Computed values

When Zr substituting for Y (site 2 of 2) in Y3Zn2Ga4 in C2/m (1 in 9) is calculated with PBEsol, the substitution energy E_sub is 0.37 eV.

We ran HSE06 on Ga_{Si} in A15 trivanadium silicide in Pm-3n, No. 223 (1 in 8) and found that its N(E) within ~0.4 eV of EF is 0.805 states/eV per atom.

We ran MS-PBEl on neutral B_{i} in AuPd2 in I4/mmm, No. 139 (27-atom cell) and found that its N(E) within ~0.4 eV of EF is 1.000 states/eV per atom.

When AgTi3S6 in R-3, No. 148 is calculated with r2SCAN, the computed electronic band gap is 0.00 eV.

We ran PBEsol on Sn6V6Hf in P6/mmm, No. 191 and found that its formation energy is -0.23 eV per atom.

We ran r2SCAN on W substituting for V (12-fold site) in V5Sb4 in I4/m (1 in 15) and found that its substitution energy E_sub is 0.26 eV.

When Al6WTa in Cmmm, No. 65 is calculated with r2SCAN, the D_calc is 7.179 g/cm3, the mean NN distance is 2.695 Å, the avg. distance from Ta to its 12 NNs is 2.788 Å and the avg. distance from W to its 12 NNs is 2.786 Å.

We ran MACE-MPA-0 (machine-learned potential) on MgSrBa2 in P4mm, No. 99 and found that its formation energy is -0.02 eV per atom.

When the (100) surface plane of MoNb4Ta4 in I4/mmm, No. 139 (9.8 Å film) is calculated with PBEsol, the work function is 3.81 eV.

When a (100) film of ZrBaN2 (about 10 Å thick, with Sr for the outermost Ba) is calculated with vdW-DF3-opt1, the valence band maximum below the vacuum level is 3.13 eV.

We ran HSE06 on La4N2O3 in C2/m and found that its minimum interatomic distance is 2.333 Å.

We ran LDA on Sb_{Sn} (site 2 of 3) in Sn4IrRh3Ba2 in P-4m2, No. 115 (1 in 16) and found that its N(E) within ~0.4 eV of EF is 0.641 states/eV per atom.